First-principles data

One Br atom captured by the Ti monovacancy in TiSi in Pnma (Br next to 4 Si and 4 Ti, host Si displaced off the lattice sites) was studied in r2SCAN, where its energy quantum of the softest of the three localised bromine vibrations with the host held fixed equals 21 meV, its Br vibrational energy ħω (middle of three modes, frozen host lattice) equals 21 meV and its highest Br vibrational frequency ħω in the rigid-lattice approximation equals 25 meV.